crystal & system & functional & remark & electronic energy of INT3 with respect to the isolated reactants, target bond still intact and a new group other than water coordinated to the metal [kJ mol⁻¹] & relative electronic energy of TS4 (Sn–O bond breaking, separated reactants set to zero) [kJ mol⁻¹] & electronic energy ΔE of the product complex referenced to the free reactants [kJ mol⁻¹] \\
\hline
aqueous cleavage of the Sn-O bond of Sn(CH3)(OH)2-OSn(OH)2CH3 (a cluster model of a tin-oxo resist) by HF2⁻ with NH4⁺ & 1 M pre-complexed etchant, +3 explicit H2O, new metal-ligand bond forms first & ωB97M-V/SMD//B3LYP-D4 & this method missed its lab check; includes the metal's uptake of water; the metal may hold too few waters; forms with a further bridge, which can be much lower, were left out & -145.1 & -119.1 & -140.2 \\